Q: What does r2SCAN give for Sn incorporated on the Ga sublattice paired with a Ga vacancy defect in InGaZnO₄ (IGZO) (P2/m, No. 10) (ordered cations, spin moment of 1 μB in the -1 charge state and 0 μB in the -2 charge state) (remark: one charge is never the lowest (negative U); such energies were too low in their lab check)?
A: The vertical emission energy if radiative (electron capture at charge -1) is 0.63 eV, the vertical photoionization energy (electron release from charge -2) is 1.47 eV, the vertical emission energy if radiative (hole capture at charge -2) is 0.32 eV and the vertical photoionization energy (hole release from charge -1) is 1.17 eV.

Task: estimate the DD-r2SCAN result for Ti incorporated on the Si sublattice paired with interstitial H in 4H-silicon carbide (at the k site of Si, total magnetic moment 0 μ_B for q = +1 and 1 μ_B for q = 0) (remark: one charge is never the lowest (negative U); such values missed their lab check).
Answer: vertical emission energy if radiative (electron capture at charge +1) 0.64 eV, vertical photoionization energy (electron release from charge 0) 1.95 eV, vertical emission energy if radiative (hole capture at charge 0) 1.56 eV and vertical photoionization energy (hole release from charge +1) 2.86 eV

Q: What does HISS give for Os on Ga's site in β-Ga2O3 (C2/m) (on the Ga site with 6 O neighbours at a mean 2.00 Å, net spin 3 μB at charge +2 and 2 μB at charge +1) (remark: such values missed their lab check)?
A: The vertical emission energy if radiative (electron capture at charge +2) is 2.09 eV and the vertical photoionization energy (electron release from charge +1) is 4.00 eV.

Q: What does HSE06 give for Mg incorporated on the Hf sublattice paired with an O vacancy defect in baddeleyite-type hafnium oxide (O site, CN = 3 (Hf), d_avg = 2.08 Å, M = 0 μB (q = 0), 1 μB (q = -1), metastable at q = 0) (remark: such energies were too low in their lab check)?
A: The vertical emission energy if radiative (electron capture at charge 0) is 0.14 eV and the vertical photoionization energy (electron release from charge -1) is 2.51 eV.

Q: What does HSE06 give for Mg incorporated on the Si sublattice paired with an O vacancy defect in low quartz (silica) (total magnetization (μB): 1 for q = +1, 0 for q = 0) (remark: such energies were too low in their lab check)?
A: The vertical emission energy if radiative (electron capture at charge +1) is 5.03 eV, the vertical photoionization energy (electron release from charge 0) is 7.38 eV, the vertical emission energy if radiative (hole capture at charge 0) is 0.45 eV and the vertical photoionization energy (hole release from charge +1) is 2.79 eV.

Task: estimate the HISS result for Fe incorporated on the Hf sublattice in HfSiO₄ (hafnium silicate) (I4₁/amd, No. 141) (overall spin moment 7 μB when the defect charge is +1, 6 μB when it is 0, metastable arrangement when it is +1) (remark: the spin is unsure; such values missed their lab check).
Answer: vertical emission energy if radiative (electron capture at charge +1) 5.87 eV and vertical photoionization energy (hole release from charge +1) 2.34 eV

Task: estimate the HSE06 result for Sb on La's site in hexagonal La2O3 (P-3m1) (net spin 1 μB at charge +1 and 0 μB at charge 0) (remark: one charge is never the lowest (negative U); such energies were too low in their lab check).
Answer: vertical emission energy if radiative (electron capture at charge +1) 2.18 eV and vertical photoionization energy (electron release from charge 0) 4.55 eV

Task: estimate the HISS result for Sr incorporated on the La sublattice in rhombohedral lanthanum aluminate (R-3c, No. 167) (total magnetization (μB): 2 for q = +1, 1 for q = 0) (remark: such values missed their lab check).
Answer: vertical emission energy if radiative (electron capture at charge +1) 4.40 eV and vertical photoionization energy (hole release from charge +1) 1.76 eV